Calculated properties

Calculations on HfCuSiAs in No. 129 with SOGGA yield an electronic density of states near the Fermi level (within about 0.2 eV) of 0.175 states/eV per atom. Calculations on Y$_2$PdMn$_3$Sn$_4$ in No. 115 (with the lattice vectors of Y$_2$PdMn$_3$Ga$_4$) with AM05 yield an electronic density of states near the Fermi level (within about 0.2 eV) of 1.236 states/eV per atom, a spin polarization around the Fermi energy of -56.49 % and a maximum spin magnetic moment on a single atom of 3.178 Bohr magnetons.